Computed values

DFT (PBEsol) run on ZnMoO3 (R3c) finished: enthalpy of formation = -1.6 eV per atom